Calculated properties

compound  symmetry  system  functional  remark  substitution energy E_sub [eV]
RuLaSi  P4/nmm, No. 129  Sb atom occupying a Si lattice site, substituted fraction x = 1/8  GGA-PBEsol  doubtful: it includes the strain energy of another functional's geometry  0.46
Al3AuLa  I4mm, No. 107  In atom occupying an Al lattice site (4-fold site), substituted fraction x = 1/15  GGA-PBEsol  -  0.36
HfSSe  P21/m  Te substituting for S, 1 in 8  revPBE  doubtful: it includes the strain energy of another functional's geometry  1.03
InGa2Al3N6  P1  Mg substituting for Ga (site 2 of 2), 1 in 4  PET-OMAD-S (machine-learned potential)  -  0.99
alpha-lithium aluminate  R-3m, No. 166  Pb atom occupying an Al lattice site, biaxially strained by +1% in the (0001) plane ({111} in cubic notation), substituted fraction 1/13  vdW-DF-C09  doubtful: it includes the strain energy of another functional's geometry  9.56
ZnCdMgO3  Imm2, No. 44  Sb atom occupying a Cd lattice site, substituted fraction x = 1/5  SevenNet-l3i5 (machine-learned potential)  doubtful  0.73
PdNiSi  P31m  Ge substituting for Si (next to 6 Ni and 3 Pd), 1 in 9  GGA-PBEsol  -  0.86
TiZrHfN3  C2, No. 5  C atom occupying a N lattice site (site 2 of 3), substituted fraction x = 1/15  SevenNet-l3i5 (machine-learned potential)  -  1.37
Al3PAsSb  P3m1  Sn substituting for P, 1 in 4  r²SCAN  -  2.33
gamma-germanium nitride  -  In atom occupying a Ge lattice site (4-fold site), substituted fraction x = 1/12  GGA-PBE  -  1.96
corundum-type indium oxide  R-3c, No. 167  Si atom occupying an In lattice site, substituted fraction x = 1/12  r²SCAN  -  -0.69
zirconium disilicide  C2/c, No. 15  Hf atom occupying a Zr lattice site, substituted fraction x = 1/10  GGA-PBE  -  0.31
Ni3Hf  P6_3/mmc, No. 194  Sb atom occupying a Hf lattice site, substituted fraction x = 1/6  r²SCAN  doubtful: it includes the strain energy of another functional's geometry  2.10
titanium carbide  P6_3/mmc, No. 194  B atom occupying a C lattice site, substituted fraction x = 1/16  GGA-PBE  doubtful  1.70
TaHfSe2Te2  Pm, No. 6  Br atom occupying a Se lattice site (next to 2 Hf and 1 Ta), substituted fraction x = 1/8  PBE+D3(BJ)  -  -0.06
Ru2ThGe2  I4/mmm, No. 139  As atom occupying a Ge lattice site, substituted fraction x = 1/10  r²SCAN  -  -0.33